Simulation summary

1T-SnSSe, sheet, 1 layer by LDA (remark: doubtful) => electron affinity 5.41 eV
LaYO₂I₂ [Imma], sheet, 1 layer by r²SCAN+D3(BJ) => cleavage energy 0.26 J m⁻²